DFT results

At the HSE06 level, Hf3N4 (hafnium nitride) (space group No. 166) shows a calculated band gap of 2.00 eV. When Hf3N4 (cubic Th3P4 type, I-43d) is measured, the band gap is 1.8 eV (nearly direct; spectroscopy combined with theory, soft X-ray spectroscopy). At the GAM level, YGaAl2N4 (yttrium gallium aluminum nitride) (space group No. 25) shows a calculated band gap of 2.03 eV. According to HSE06, In5AlAs6 (indium aluminum arsenide) (space group No. 25) has a calculated band gap of 0.70 eV. According to r2SCAN, B1 BaO (+1% biaxial strain in the (001) plane) has a calculated band gap of 2.31 eV. When unstrained BaO (rocksalt, Fm-3m) is measured, the band gap is 4.0 eV. At the PBE0-1/3 level, Ag2HgSnS3Se (space group No. 8) (-1% uniaxial strain along [010]) shows a calculated band gap of 2.01 eV. At the HSE06 level, Hf3TaN4 (hafnium tantalum nitride) (space group No. 25) shows a calculated band gap of 0.00 eV. According to BEEF-vdW, YGeNO2 (space group Imma) has a calculated band gap of 1.28 eV. According to HISS, MgZn2Al2O6 (magnesium zinc aluminum oxide) (space group No. 160) has a calculated band gap of 5.07 eV.